Simulation summary

At the rev-vdW-DF2 level, the reaction Ru(hfac)(CO)* → Ru(hfac)* + CO* on Ru(0001) (hfac: hexafluoroacetylacetonate) shows a Ru-C distance in the transition state (breaking bond) of 2.48 Å, a magnitude of the transition state's imaginary frequency (rigid slab) of 55 cm-1, a net Bader charge on the adsorbate in the transition state of -1.30 e and a zero-point correction to the forward barrier of 0.00 eV.